According to DFT (PBE), HfN4VZr2 (P4mm, No. 99) (biaxial ε∥ = +2%, (001) plane) has an out-of-plane strain normal to (001) of -0.794 %.